LDA run on Sc2WOs3 (P63/mmc) finished: shear modulus μ = 60 GPa, Young's modulus = 167 GPa
GGA-PBEsol run on Ta2NbNi2RuB4 (Pmm2, orthorhombic) finished: shear modulus μ = 169 GPa, Young's modulus = 424 GPa
r²SCAN run on (010) intermetallic LuGa2Al surface (Cmcm, orthorhombic) finished: WF = 4.54 eV
r²SCAN run on lanthanum palladium arsenide (LaPdAs) (P63/mmc, hexagonal), (0001) surface plane finished: E_surf = 1.32 J/m2
Boltzmann equation in PET-MAD, on a structure that the potential relaxed and DFT didn't run on Be2SiO4 (R-3, rhombohedral), temperature: 300 finished: proportion of lattice thermal conductivity due to interband phonon tunnelling at 300 K (Boltzmann transport, machine-learned interatomic potential) = 1.50 %, relative weight of the four-phonon channel in the scattering of phonons that carry heat, from MLIP-based Boltzmann transport at 300 K = 2.6 %, Λ_50 at 300 K (phonon BTE, MLIP) = 178.0 nm, a-axis lattice thermal conductivity at 300 K (BTE, machine-learned potential) = 49.46 W/m·K, lattice thermal conductivity along the b axis at 300 K from the Boltzmann transport equation with a machine-learning potential = 49.46 W/m·K, lattice contribution to the c-axis thermal conductivity at 300 K from Boltzmann transport theory with a machine learning potential (MLP) = 81.01 W/m·K
r²SCAN run on (110) ordered Mg0.5Zn0.5Sc3Ti4N8 surface (P222, orthorhombic) finished: E_surf = 1.29 J/m2
r²SCAN+rVV10 run on lead bismuth selenide (Pb7Bi4Se13) (C2/m, monoclinic), (10-3) surface plane finished: E_surf = 0.49 J/m2
DD-RSH-CAM with spin-orbit coupling run on Be2TeSe (Pna21) finished: calculated minimum direct energy gap less the fundamental gap with the dielectric-dependent range-separated hybrid DD-RSH-CAM = 0.02 eV
a learned potential, in random cells that it relaxed and DFT didn't run on RhIr2Sn3 (Amm2), pair: Ir Rh finished: MLFF-predicted energy of ordering for MLFF-relaxed structures not relaxed in DFT = 0.0 meV/atom
an independent-particle absorption spectrum (r²SCAN+rVV10, shifted to HSE06's gap) run on molybdenum iodide (MoI3) (Pmmn, orthorhombic) finished: calculated absorption onset offset E_onset − E_g = 0.16 eV, Δn(589 nm) = 0.440, RI at 589 nm = 2.69
r²SCAN run on intermetallic Mn2Al3 (P4132, cubic) finished: V/N = 14.0 Å^3/atom
r²SCAN+U run on potassium zinc vanadium oxide (K2ZnV2O7) (P-421m, tetragonal), (102) surface plane finished: E_surf = 0.41 J/m2
r²SCAN+U run on sodium nickel oxide (NaNi4O8) (P63/mmc, hexagonal) finished: V/N = 11.9 Å^3/atom
r²SCAN+U run on neodymium tungsten oxide (Nd2WO6) (P2/c, monoclinic) finished: B_0 = 150 GPa
LDA run on hafnium oxide (HfO) (P-62m, hexagonal), compare: mixture finished: LDA equilibrium volume = 11.92 Å^3/atom, LDA-calculated formation enthalpy ΔH_f at 0 K = -2.943 eV/atom
r²SCAN run on Pb2UO2(PO4)2 (P-1) finished: phononic thermal conductivity κ_ph parallel to the crystallographic a axis at 300 K from the BTE at the r2SCAN level = 1.26 W/m·K, BTE-calculated b-direction phonon thermal conductivity κ_ph at 300 K in r2SCAN = 0.95 W/m·K, κ_L along c at 300 K (r2SCAN-BTE) = 0.96 W/m·K, r2SCAN BTE mean free path Λ_50 at 50% thermal conductivity accumulation at 300 K = 16.0 nm, mean κ_lat at 300 K with no phonon–isotope scattering (r2SCAN phonon BTE) = 1.05 W/m·K, 4-phonon to total scattering rate ratio for heat-carrying modes (phonon BTE, r2SCAN, 300 K) = 16.9 %